DFT results

Al2 Cu1 Rh1 [P4/mmm]; DFT-r2SCAN; wavelength of the reflectance dip: 510 nm; reflectance R(λ_dip): 32 %
B3 Cl1 La2 [P-6m2]; DFT-r2SCAN; wavelength of the reflectance dip: 500 nm; reflectance R(λ_dip): 36 %
Y3Ir2PtIn2Sn [Amm2]; DFT-r2SCAN; wavelength of the reflectance dip: 620 nm; reflectance R(λ_dip): 45 %
ThSiS [I4/mmm]; DFT-r2SCAN; wavelength of the reflectance dip: 670 nm; reflectance R(λ_dip): 36 %
Al1 Au2 In3 [P-4m2]; DFT-r2SCAN; wavelength of the reflectance dip: 650 nm; reflectance R(λ_dip): 47 %
Al1 Co1 La1 [C2/m]; DFT-r2SCAN; wavelength of the reflectance dip: 500 nm; reflectance R(λ_dip): 48 %
Al1 Sn4 Sr2 Zn3 [P-4m2]; DFT-r2SCAN; wavelength of the reflectance dip: 720 nm; reflectance R(λ_dip): 53 %
Ag5 Ga2 Sr2 [P4/mmm]; DFT-r2SCAN; wavelength of the reflectance dip: 660 nm; reflectance R(λ_dip): 59 %
YZrPSe [R3m]; DFT-r2SCAN; wavelength of the reflectance dip: 440 nm; reflectance R(λ_dip): 26 %
Pd2 Sc1 Zn3 [P6/mmm]; DFT-r2SCAN; wavelength of the reflectance dip: 530 nm; reflectance R(λ_dip): 42 %
Ga4 La3 Si6 [P-3m1]; DFT-r2SCAN; wavelength of the reflectance dip: 530 nm; reflectance R(λ_dip): 47 %
Ir1 Rh1 Ti2 [Cmmm]; DFT-r2SCAN; wavelength of the reflectance dip: 520 nm; reflectance R(λ_dip): 51 %
MgTa2Pd9 [I4/mmm]; DFT-r2SCAN; wavelength of the reflectance dip: 440 nm; reflectance R(λ_dip): 56 %
Sc3Zn3C [Fd-3m]; DFT-r2SCAN; wavelength of the reflectance dip: 410 nm; reflectance R(λ_dip): 42 %
Ca2 Pt1 Sn3 [Cm]; DFT-r2SCAN; wavelength of the reflectance dip: 740 nm; reflectance R(λ_dip): 52 %
Mg1 Sn1 Y2 [P4/mmm]; DFT-r2SCAN; wavelength of the reflectance dip: 500 nm; reflectance R(λ_dip): 45 %